{"formula": "Mo2Na2O7", "sg": "No. 64", "case": "at 300 K", "xc": "DFT-r2SCAN", "cubic forces at classical thermal displacements percent of harmonic": 15, "four phonon percent of heat carrying phonons scattering": 14, "tunnelling percent of conductivity": 26}
{"formula": "ordered Hf0.75Zr0.25O2", "sg": "No. 121", "case": "at 300 K", "xc": "DFT-r2SCAN", "cubic forces at classical thermal displacements percent of harmonic": 12, "four phonon percent of heat carrying phonons scattering": 16, "tunnelling percent of conductivity": 26}
{"formula": "CuGaHg2S4", "sg": "No. 82", "case": "at 300 K", "xc": "DFT-r2SCAN", "cubic forces at classical thermal displacements percent of harmonic": 24, "four phonon percent of heat carrying phonons scattering": 33, "tunnelling percent of conductivity": 11}
{"formula": "cubic O2Sn", "sg": "No. 205", "case": "at 600 K", "xc": "DFT-r2SCAN", "cubic forces at classical thermal displacements percent of harmonic": 18, "four phonon percent of heat carrying phonons scattering": 5, "tunnelling percent of conductivity": 5}
{"formula": "CrO4U", "sg": "No. 60", "case": "at 300 K", "xc": "r2SCAN+U", "cubic forces at classical thermal displacements percent of harmonic": 14, "four phonon percent of heat carrying phonons scattering": 2, "tunnelling percent of conductivity": 2}
{"formula": "GdNaO2", "sg": "No. 141", "case": "at 300 K", "xc": "DFT-r2SCAN", "cubic forces at classical thermal displacements percent of harmonic": 16, "four phonon percent of heat carrying phonons scattering": 22, "tunnelling percent of conductivity": 5}
{"formula": "kotoite-type B2Ni3O6", "case": "at 600 K", "xc": "r2SCAN+U", "cubic forces at classical thermal displacements percent of harmonic": 19, "four phonon percent of heat carrying phonons scattering": 8, "tunnelling percent of conductivity": 10}
{"formula": "CuInS4Si", "sg": "No. 82", "case": "at 300 K", "xc": "DFT-r2SCAN", "cubic forces at classical thermal displacements percent of harmonic": 18, "four phonon percent of heat carrying phonons scattering": 16, "tunnelling percent of conductivity": 1}
{"formula": "Li2O7Si3", "sg": "No. 57", "case": "at 300 K", "xc": "DFT-r2SCAN", "cubic forces at classical thermal displacements percent of harmonic": 14, "four phonon percent of heat carrying phonons scattering": 22, "tunnelling percent of conductivity": 18}
{"formula": "half-Heusler AuSnY", "sg": "No. 216", "case": "at 300 K", "xc": "DFT-r2SCAN", "cubic forces at classical thermal displacements percent of harmonic": 16, "four phonon percent of heat carrying phonons scattering": 6, "tunnelling percent of conductivity": 1}
{"formula": "IrS4", "sg": "No. 14", "case": "at 600 K", "xc": "r2SCAN+rVV10", "cubic forces at classical thermal displacements percent of harmonic": 21, "four phonon percent of heat carrying phonons scattering": 7, "tunnelling percent of conductivity": 2}
{"formula": "IrO6Sc3", "sg": "No. 148", "case": "at 600 K", "xc": "DFT-r2SCAN", "cubic forces at classical thermal displacements percent of harmonic": 22, "four phonon percent of heat carrying phonons scattering": 5, "tunnelling percent of conductivity": 15}
{"formula": "BaAl(BO3)F2", "sg": "P63/m", "case": "at 600 K", "xc": "DFT-r2SCAN", "cubic forces at classical thermal displacements percent of harmonic": 20, "four phonon percent of heat carrying phonons scattering": 19, "tunnelling percent of conductivity": 23}
{"formula": "LiO7P2V", "sg": "No. 4", "case": "at 600 K", "xc": "r2SCAN+U", "cubic forces at classical thermal displacements percent of harmonic": 19, "four phonon percent of heat carrying phonons scattering": 23, "tunnelling percent of conductivity": 23}
{"formula": "LaPS4", "sg": "No. 142", "case": "at 300 K", "xc": "r2SCAN+rVV10", "cubic forces at classical thermal displacements percent of harmonic": 17, "four phonon percent of heat carrying phonons scattering": 6, "tunnelling percent of conductivity": 10}
{"formula": "S3Sn2", "sg": "No. 11", "case": "at 600 K", "xc": "r2SCAN+rVV10", "cubic forces at classical thermal displacements percent of harmonic": 26, "four phonon percent of heat carrying phonons scattering": 17, "tunnelling percent of conductivity": 19}